reaction of adsorbed Mo(CH$_{2}$CHCH$_{2}$) with adsorbed O to give adsorbed Mo and adsorbed CH$_{2}$CH(CH$_{2}$)O on the (110) surface of molybdenum by r2SCAN+rVV10//rev-vdW-DF2 (remark: this method puts whole depositions too far uphill) → reaction energy (each species adsorbed separately) 1.86 eV
low-density a-InGaZnO$_{4}$ (ρ = 5.53 g/cm³), In atom (bonded to 5 O; 2.62 Å from the defect) at interstitial H (charge +1; as a hydroxyl; nearest metals In at 2.6 Å, In at 2.6 Å, Ga at 2.8 Å, Zn at 3.1 Å and In at 3.1 Å) by HSE06 on r2SCAN geometries (remark: such values missed their lab check, which had only other elements; a learned potential made the glass; includes a lasting rearrangement of the glass) → quadrupole coupling C_Q of ¹¹⁵In 300 MHz
clean W(110), reaction MoCl5 → MoCl4* + Cl* at a full inhibitor layer of bis(dimethylamino)dimethylsilane (bound by SiMe2(NMe2)2 → SiC4H12N* + C2H6N*; 1.3 per nm²), surface cell area 1.48 nm² by r2SCAN+rVV10 (remark: an unconfirmed saddle; the inhibitors move aside, over an unknown barrier) → Bader charge of the reacting Mo atom at the transition state 0.97 e, Bader charge of the reacting Cl atom at the transition state -0.65 e
orthorhombic Pca2_1 HfO$_{2}$ with Y and Si on 6.25% and 3.12% of the cation sites and compensating V_O on 1.56% of the O sites, zero stress, one Hf$_{29}$Y$_{2}$SiO$_{63}$ special quasirandom structure (SQS) by r2SCAN+rVV10 → volume per cation site 33.43 Å³, mean polar displacement of the anions from their fluorite sites 0.253 Å
0.25 ML O(hcp)/Ru(0001)-(2×2), surface Ru atom (bonded to O and 9 Ru, and to O of the adsorbate; 1.1 Å below the adsorbate-free surface's top heavy atom; one of 4 alike) beside reacted O2 (split into 2 × O (on Ru)), surface coverage 0.99 nm⁻² by PBEsol ΔSCF on r2SCAN+rVV10 geometries (remark: other products may be lower) → core-level Ru 3d5/2 binding energy (from the Fermi level, calibrated to one measured line) 280.32 eV, core-level Ru 3d5/2 binding-energy shift (relative to the substrate's own line) 0.33 eV
Ge-substituted AlN in the zinc blende structure, 6.25% of cation sites, charge-balanced by empty cation sites (2.08% of cation sites), zero stress, one Al$_{44}$Ge$_{3}$N$_{48}$ special quasirandom structure (SQS) by LDA (remark: not checked against measurements) → lattice constant a 4.349 Å
dissociative electron ionization of gaseous GaH$_{3}$(OH$_{2}$) to GaH$_{3}$⁺ (as an ion–neutral complex), H$_{2}$O and 2 electrons by B2GP-PLYP-D3(BJ)//ωB97X-D3(BJ) (remark: not checked against measurements) → thermochemical threshold energy at 0 K 10.59 eV
dimerized Si$_{0.5}$Ge$_{0.5}$(100)-(2×1) with all dimer atoms singly capped by chlorine, etch step (*Ge)(*Si)(*SiCl)GeCl + HCl(g) → (*Ge)(*SiCl)GeCl2 + *SiH (HCl breaking the Ge-Si back bond), at the Ge that starts bonded to Cl at 2.16, Si at 2.41, Si at 2.47 and Ge at 2.44 Å, whose 2.41 Å bond breaks, 1.22 nm² cell by transition-state theory on r2SCAN+rVV10 (remark: this method missed its lab check on barriers; a higher saddle may lie on the way; a lower path may exist; one random arrangement of the alloy; other bonds change too) → log10 of the rate of crossing the barrier in s⁻¹ (from the gas at 1 Torr, per free site, 25 °C) -26.0, log10 of the rate of crossing the barrier in s⁻¹ (from the gas at 1 Torr, per free site, 250 °C) -13.7, log10 of the rate of crossing the barrier in s⁻¹ (from the gas at 1 Torr, per free site, 600 °C) -7.0, log10 of the rate constant of crossing the barrier in s⁻¹ (from the adsorbed state, 25 °C) -19.9, log10 of the rate constant of crossing the barrier in s⁻¹ (from the adsorbed state, 250 °C) -6.7
dissociation of adsorbed Si$_{3}$H$_{8}$ into adsorbed SiH$_{3}$SiH$_{2}$SiH$_{2}$ and H on Mo/Si-terminated tetragonal MoSi$_{2}$(110) by rev-vdW-DF2 (remark: not checked against measurements; an adsorbate has partly split; a bond is so stretched that an adsorbate may be little more than its pieces) → reaction energy (each species adsorbed separately) -0.15 eV
nickel monoaluminide (NiAl) (space group Pm-3m, No. 221), free-standing (111) slab, 3.06 nm thick,, 37 atomic planes, both outermost planes Al, [10-1] transport at 300 K, from projections onto atom-centered spheres by r²SCAN → share of the ballistic conductance (layer 13 from the top, Al) 0.5 %, share of the ballistic conductance (layer 14 from the top, Ni) 5.1 %, share of the ballistic conductance (layer 15 from the top, Al) 0.5 %, share of the ballistic conductance (layer 16 from the top, Ni) 4.9 %, share of the ballistic conductance (layer 17 from the top, Al) 0.5 %, share of the ballistic conductance (layer 18 from the top, Ni) 5.4 %
Si• with Ge, O and Si back bonds near the interface of HfO$_{2}$/SiO$_{2}$ on Si$_{0.75}$Ge$_{0.25}$(001) coherently strained to Si, 0.6 Å into the Si0.75Ge0.25 from interface 1, the upper (001) face of Si0.75Ge0.25 against SiO2, total charge 0, reaction: Si-H + H2O → Si-OH + H2 by HISS (remark: one path at one site in one model; the molecule starts bonded to another atom; the products have a lower arrangement; not checked against measurements) → reaction energy (final less initial state) 1.92 eV
hydroxylated α-cristobalite SiO$_{2}$(101) (4.9 OH/nm², single silanols), etch step (*O)3Hf(OH) + HCl(g) → (*O)3HfCl + H2O(g) (HCl replacing OH; Hf in place of the reacting Si atom), cell area 1.63 nm² by r2SCAN+rVV10 → calculated gap of the thin slab with its surface states (before the step) 6.59 eV, calculated gap of the thin slab with its surface states (after the step, with any gaseous product gone) 6.61 eV